First-principles data

With HSE06 with spin-orbit coupling, we obtain for cubic intermetallic TaRhSn (F-43m, #216) a HSE06+SOC band gap of 1.45 eV and a signed inversion gap at the HSE06 level (positive if normal, negative if inverted) of 1.79 eV.
With HSE06 with spin-orbit coupling, we obtain for cubic intermetallic Ra2AuBi (Fm-3m, #225) a HSE06+SOC band gap of 0.72 eV and a signed inversion gap at the HSE06 level (positive if normal, negative if inverted) of 1.22 eV.